First-principles data

crystal & symmetry & method & remark & result \\
\hline
Mg2NbPd3 & P4/mmm & PBEsol & doubtful & EPC constant λ 0.366 \\
Lu2AlGaW2O12 & P-3 & PBEsol & - & elastic stiffness coefficient c33 142.7 GPa; elastic stiffness coefficient c44 63.91 GPa; isotropic Poisson ratio (VRH) 0.207; polycrystalline longitudinal sound velocity 4.752 km/s; isotropic aggregate V_S 2.888 km/s; θ_D from elastic constants 425.0 K \\
PbGa2Br6 & R3 & GLLB-SC & - & directionally averaged hole effective mass (harmonic mean) 1.398 mₑ \\
ReWS3Te & P3m1 & r2SCAN+D3(BJ) & - & formation energy from the elements -0.54 eV/atom \\
Pd4W & R-3m & HSE06 & - & lowest zone-centre optic mode frequency (negative when imaginary) 50.63 cm^-1 \\
BaRbSbCl6 & P312 & PBEsol & - & directionally averaged hole effective mass (harmonic mean) 2.681 mₑ; modulus of rigidity (Hill average) 4.12 GPa; aggregate Young's modulus Y (VRH) 10.99 GPa; elastic stiffness coefficient c11 24.18 GPa; elastic stiffness coefficient c12 16.01 GPa \\
InPt2MgBa & I-4m2 & HSE06 & - & calculated energy band gap 0.00 eV \\
AlNbTi & P6_3/mmc & r²SCAN & - & resistivity ρ at 300 K 27.2 μΩ·cm \\
BaClBr & Pnma & AM05 & - & calculated lowest direct bandgap 5.105 eV \\
LaTeO3F & P-1 & r²SCAN & - & distance from tellurium to the furthest atom in its first coordination sphere 1.883 Å \\
Ba3Ti2Te6 & I4/mmm & MACE-MPA-0 (machine-learned potential) & - & modulus of rigidity (Hill average) 12.09 GPa; aggregate Young's modulus Y (VRH) 32.17 GPa; elastic stiffness coefficient c11 54.85 GPa; elastic stiffness coefficient c12 23.38 GPa; elastic stiffness coefficient c13 18.42 GPa; elastic stiffness coefficient c33 54.05 GPa \\
Ni3Ti2 & C2/m & SOGGA11 & - & volume per atom 13.7 A^3/atom \\